A neutral missing Sn atom (site 2 of 2) in MgPb2Sn2Se5 (space group Imm2, no. 44) (30-atom cell, from the pure elements) was studied in PBEsol, where its ΔE_f equals 1.01 eV.

Within AM05, a neutral C interstitial defect in Pd5CuSe8 (space group I-4m2, no. 119) (28-atom cell, from the pure elements) (remark: doubtful: it includes the strain energy of another functional's geometry) is found to have a ΔE_f of 3.34 eV.

The neutral La self-interstitial in LaAuSi (space group P63/mmc, no. 194) (24-atom cell, from the pure elements) was studied in HSE06 (remark: doubtful: it includes the strain energy of another functional's geometry), where its ΔE_f equals 2.48 eV.

Within PBEsol, a neutral missing Rb atom in RbHS (space group R3m, no. 160) (36-atom cell, from the pure elements) is found to have a ΔE_f of 3.57 eV.

Within GAM, a neutral C interstitial defect in Fe6Co (space group R-3m, no. 166) (28-atom cell, Co-rich) (remark: doubtful: it includes the strain energy of another functional's geometry) is found to have a ΔE_f of 2.91 eV.

A neutral missing Zr atom in ZrRh2Cu (space group Fm-3m, no. 225) (32-atom cell, from the pure elements) was studied in SOGGA, where its ΔE_f equals 4.41 eV.

Neutral Cr on the Ti site in Ti2Cr2CN3 (space group R-3m, no. 166) (32-atom cell, from the pure elements) was studied in r2SCAN, where its ΔE_f equals 2.26 eV.

Within HSE06, the neutral H self-interstitial in Rb2PdH6 (space group Fm-3m, no. 225) (36-atom cell, from the pure elements) (remark: doubtful: it includes the strain energy of another functional's geometry) is found to have a ΔE_f of 0.91 eV.

Within HSE06, a neutral missing W atom in V3WMo4 (space group P4/mmm, no. 123) (32-atom cell, from the pure elements) (remark: doubtful: it includes the strain energy of another functional's geometry) is found to have a ΔE_f of 4.44 eV.

Within GAM, a neutral missing Pd atom in IrPdCuGa (space group F-43m, no. 216) (32-atom cell, from the pure elements) is found to have a ΔE_f of 2.38 eV.

A neutral S-on-Sn antisite (next to 6 S) in ZrSnS3Se (space group C2/m) (24-atom cell, from the pure elements) was studied in WC (remark: doubtful: it includes the strain energy of another functional's geometry), where its ΔE_f equals 2.53 eV.

Within r2SCAN+SOC, a neutral missing N atom in Ti5Mo3C2N2 (space group C2, no. 5) (36-atom cell, from the pure elements) (remark: doubtful: it includes the strain energy of another functional's geometry) is found to have a ΔE_f of 3.79 eV.

Within HSE06, a neutral Ge vacancy in BaPtIrGe2 (space group I-4m2) (25-atom cell, from the pure elements) (remark: doubtful: it includes the strain energy of another functional's geometry) is found to have a ΔE_f of 1.79 eV.

A neutral missing In atom (next to 2 As, 1 P and 1 Sb) in ordered InP0.6As0.2Sb0.2 (space group Cm, no. 8) (30-atom cell, from the pure elements) was studied in HSE06, where its ΔE_f equals 2.70 eV.

The neutral Ag self-interstitial in Au3Ag2 (space group P4/m, no. 83) (30-atom cell, Au-rich) was studied in TM (remark: doubtful: it includes the strain energy of another functional's geometry), where its ΔE_f equals 3.52 eV.

Within BEEF-vdW, a neutral Sr interstitial in Sr4N2BrI (space group R-3m) (32-atom cell, from the pure elements) (remark: doubtful: it includes the strain energy of another functional's geometry) is found to have a ΔE_f of 5.45 eV.